Computed values

monoclinic HfZrS$_{4}$ (010) [P2$_{1}$/m, No. 11], slab thickness = 5.6 Å by DFT-PBEsol => ionization potential 5.02 eV
rhombohedral Ge$_{3}$SnSi$_{2}$N$_{8}$ [R$\bar{3}$m, No. 166] by DFT-PBE => effective mass of electrons 0.33 m_e
orthorhombic MgFeF$_{4}$ (100) [Cmmm, No. 65], slab thickness = 10.0 Å by PET-OMat-S (machine-learned potential) => surface formation energy 0.58 J m⁻²
monoclinic YScAlN$_{3}$ [C2/c, No. 15] by revPBE => effective mass of electrons 0.32 m_e